Simulation summary

When monoclinic Zr₅MgN₆ (C2/m, no. 12) is calculated with DFT (r2SCAN), the energy of formation is -1.84 eV per atom. We ran DFT (PBEsol) on tetragonal HgPt₅P (P4/mmm, no. 123) and found that its energy of formation is -0.25 eV per atom. We ran DFT (r2SCAN) on Ca2Pt6Si (C2/m) and found that its energy of formation is -0.91 eV per atom. We ran DFT (r2SCAN) on Sc2AgHg (Fm-3m) and found that its energy of formation is -0.40 eV per atom. We ran DFT (r2SCAN) on orthorhombic FeSc₃ (Cmcm, no. 63) and found that its energy of formation is 0.02 eV per atom. We ran r²SCAN+rVV10 on tetragonal AlZn₂CuS₄ (I4̄, no. 82) and found that its energy of formation is -0.97 eV per atom. We ran rev-vdW-DF2 on rhombohedral InGeTe₃ (R3̄, no. 148) and found that its energy of formation is -0.16 eV per atom. Measurements on GaS (P63/mmc) find a formation enthalpy of -196 kJ/mol. We ran r²SCAN+D4 on GaS (R-3m) and found that its energy of formation is -0.77 eV per atom. When monoclinic NbTlO₄ (C2/c, no. 15) is calculated with DFT (r2SCAN), the energy of formation is -1.99 eV per atom. We ran DFT (r2SCAN) on trigonal Sc₃SiTe₂ (P3̄m1, no. 164) and found that its energy of formation is -1.16 eV per atom. When Y2AgHg (Fm-3m) is calculated with DFT (r2SCAN), the energy of formation is -0.46 eV per atom. When trigonal LaPbCsF₆ (P3, no. 143) is calculated with DFT (r2SCAN), the energy of formation is -3.49 eV per atom. We ran r²SCAN+rVV10 on trigonal YCa₂Se₃ (P3̄m1, no. 164) and found that its energy of formation is -2.23 eV per atom. When Y2Mn2O7 (Fd-3m) is calculated with r²SCAN+U, the energy of formation is -2.91 eV per atom. When stillwellite-type BaBPO₅ is calculated with DFT (r2SCAN), the energy of formation is -2.91 eV per atom. We ran DFT (r2SCAN) on hexagonal CoSc₆Sb₂ (P6̄2m, no. 189) and found that its energy of formation is -0.65 eV per atom.